Computed values

- La2CuSi2 [C2/m]: AM05 near-Fermi-level density of states (DOS, window half-width ≈ 0.4 eV) 0.643 states/eV per atom
- C1 Rh1 Ta2 [R-3m, no. 166], tantalum-site molybdenum (Mo_Ta), on 1 of 14 sublattice sites: r2SCAN+SOC (remark: doubtful: it includes the strain energy of another functional's geometry) substitution energy 1.09 eV
- Al2 Ca1 Cu4 Hf1 [P-6m2, no. 187], hafnium-site tungsten (W_Hf), on 1 of 4 sublattice sites: vdW-DF3-opt1 (remark: doubtful: it includes the strain energy of another functional's geometry) substitution energy 2.12 eV
- δ-Pd2Al3, aluminum-site tantalum (Ta_Al) (6-fold site), on 1 of 27 sublattice sites: PBEsol substitution energy 2.52 eV
- Cu1 Hf1 Pd2 [P4/mmm, no. 123], (110) facet, 9.4 Å thick film: TM (remark: doubtful: it includes the strain energy of another functional's geometry) specific surface energy 1.81 J m-2
- Ga3 In2 Ni1 Y3 [P31m, no. 157], gallium-site cadmium (Cd_Ga), on 1 of 9 sublattice sites: LDA near-Fermi-level density of states (DOS, window half-width ≈ 0.4 eV) 0.423 states/eV per atom
- Al2 Ga1 Ru3 [Cmmm, no. 65], (010) facet, 12.6 Å thick film: LDA (remark: doubtful: it includes the strain energy of another functional's geometry) specific surface energy 2.71 J m-2
- Mg2 N1 Sc6 [Fm-3m, no. 225]: MACE-MPA-0 (machine-learned potential) longitudinal sound speed in the polycrystalline material 5.880 km/s, polycrystalline transverse sound velocity 3.018 km/s, Debye characteristic temperature from elastic data 362.1 K
- LaRh2GaGe [I4mm], Si substituting for Ga, 1 in 5: r2SCAN lattice parameter a 4.225 Å, lattice parameter c 10.46 Å, ⟨dNN⟩ (dopant site, 5-fold coordination) 2.444 Å, ΔV/V (per-atom volumes) -0.677 %
- Hg1 Se2 Te3 Zn4 [R3m, no. 160]: r2SCAN formation energy per atom -0.54 eV/atom
- Mo3Al8 [C2/m], Ga substituting for Al (site 4 of 4), 1 in 24: r2SCAN+SOC (remark: doubtful: the average over energy may be far from the value at the Fermi level itself, and can even change the other way) near-Fermi-level density of states (DOS, window half-width ≈ 0.4 eV) 0.168 states/eV per atom
- Al1 Co1 Ir1 V1 [F-43m, no. 216]: LDA near-Fermi-level density of states (DOS, window half-width ≈ 0.2 eV) 0.653 states/eV per atom, ⟨vF⟩ 1.833 10⁵ m/s, electron spin polarization in an energy window around EF 80.90 %, largest atomic spin magnetic moment 1.214 Bohr magnetons
- C3 N2 Zr8 [C2/m, no. 12]: PBEsol (remark: without LO-TO splitting) highest Γ-point phonon frequency 618 1/cm
- Cd1 Cs1 F5 K2 [Immm, no. 71], neutral native potassium interstitial (K_i), 36-atom simulation cell, with respect to the elemental phases: r2SCAN ΔEf 1.22 eV
- Cd3 S4 Se2 Zn3 [P1, no. 1]: r2SCAN harmonic average of the effective mass of holes over crystal directions 0.363 m_e
- PdWP2 [P63/mmc], (11-20) surface, 8.5 Å film: vdW-DF3-opt2 work function 5.01 eV
- Mo1 N2 Zr1 [P-6m2, no. 187], nitrogen-site fluorine (F_N) (next to 3 Mo and 2 Zr), on 1 of 16 sublattice sites: PET-MAD-S 1.6 (machine-learned potential) substitution energy -2.82 eV
- Al1 Mo2 Ti3 [P4/mmm, no. 123], (101) facet, 12.1 Å thick film: r2SCAN work function 3.47 eV
- C5 Hf1 Nb2 Ta2 [C2/m, no. 12], carbon-site germanium (Ge_C) (next to 1 Hf, 2 Nb and 3 Ta), on 1 of 15 sublattice sites: r2SCAN lattice parameter a 10.19 Å, unit-cell parameter b 4.556 Å, lattice parameter c 7.211 Å, ⟨dNN⟩ (dopant site, 6-fold coordination) 2.467 Å, ΔV/V (per-atom volumes) 3.831 %
- YNi2Ga, (11-20) film, about 12 Å thick (on the ordered crystal's own axes), with Sn for the outermost Ga: r2SCAN near-Fermi-level density of states (DOS, window half-width ≈ 0.2 eV) 0.648 states/eV per atom
- Hf3 N4 Nb1 [R-3m, no. 166], niobium-site bismuth (Bi_Nb), on 1 of 4 sublattice sites: mBEEF near-Fermi-level density of states (DOS, window half-width ≈ 0.4 eV) 0.313 states/eV per atom
- Ga9 Sr1 Zn3 [P-1, no. 2]: WC near-Fermi-level density of states (DOS, window half-width ≈ 0.4 eV) 0.336 states/eV per atom
- Ag5 In1 Sr1 [I-4m2, no. 119], (100) facet, 3.6 Å thick film: PBEsol (remark: doubtful) near-Fermi-level density of states (DOS, window half-width ≈ 0.2 eV) 0.460 states/eV per atom
- As1 Np1 S1 [P4/nmm, no. 129], (100) facet, 5.7 Å thick film: PBEsol work function 3.99 eV